gas-phase ion-pair formation e⁻ + Si(O)MeF → Si(O)Me⁺ + F⁻ + e⁻ by PBE0-D3(BJ)//ωB97X-D3(BJ) (remark: not checked against measurements) -> thermochemical threshold energy at 0 K 11.24 eV